Pb16AuZr12Ti3O48 [P1], (101) surface / r²SCAN / surface energy 0.86 J/m²
diamond-cubic Ge [Fd-3m], (211) surface / r²SCAN / surface energy 1.25 J/m²; vs expt.: Ge (Fd-3m): surface energy = 1.06 J/m² ({111} implied)
BaO3 [Aea2], (031) surface / r²SCAN (remark: may be polar) / surface energy 0.69 J/m²
orthorhombic perovskite calcium iridate, (301) face / r²SCAN / surface energy 1.49 J/m²
Nb4MoSn2Si [I4/mcm], (321) face / r²SCAN / surface energy 1.89 J/m²
Nd2Co13Ru4 [R3m], (01-12) face / r²SCAN / surface energy 2.08 J/m²
Zr4AlN2 [Cmcm], (110) face / r2SCAN+rVV10 / surface energy 2.18 J/m²
ordered Sn0.5Ge0.5Te [Pm], (010) face / r²SCAN / surface energy 0.23 J/m²
Au9Ge2O8(NO3) [P1], (01-1) face / r²SCAN / surface energy 0.27 J/m²
Y2SiS [I41/amd], (001) surface / r²SCAN / surface energy 0.79 J/m²
PrMg2Ni9 [R-3m], (11-20) face / r²SCAN / surface energy 1.86 J/m²
KEr2CuSe4 [Cmcm], (131) face / r²SCAN / surface energy 0.55 J/m²